First-principles data

A Cu_{i} center in BeZnGe2N4 (space group I-4) was studied in DFT (r2SCAN), where its ΔV_rel(Cu_i) equals 17.6 Å3 and its change in total cell magnetisation on addition of one copper atom equals 1 μ_B.
Within r²SCAN+rVV10, interstitial Cu in Cd2Zn2Te3Se (space group C2) is found to have a ΔV_rel(Cu_i) of 12.4 Å3 and a change in total cell magnetisation on addition of one copper atom of 0.00 μ_B.
A Cu_{i} center in HfZnN2 (space group P3m1) was studied in DFT (r2SCAN), where its ΔV_rel(Cu_i) equals 7.0 Å3 and its change in total cell magnetisation on addition of one copper atom equals 0.00 μ_B.
Within r²SCAN+rVV10, interstitial Cu in CdZn3Te4 (space group P-43m) is found to have a ΔV_rel(Cu_i) of 14.6 Å3 and a change in total cell magnetisation on addition of one copper atom of 0.00 μ_B.
A Cu_{i} center in Zn2TeSe (space group P-4m2) was studied in r²SCAN+rVV10, where its ΔV_rel(Cu_i) equals 16.5 Å3 and its change in total cell magnetisation on addition of one copper atom equals 0.00 μ_B.
A Cu_{i} center in beta-platinum dioxide was studied in DFT (r2SCAN), where its ΔV_rel(Cu_i) equals 15.5 Å3 and its change in total cell magnetisation on addition of one copper atom equals 0.60 μ_B.
Within DFT (r2SCAN), a Cu_{i} center in Nb8SrO14 (space group Pbam) is found to have a ΔV_rel(Cu_i) of 10.8 Å3 and a change in total cell magnetisation on addition of one copper atom of 0.00 μ_B.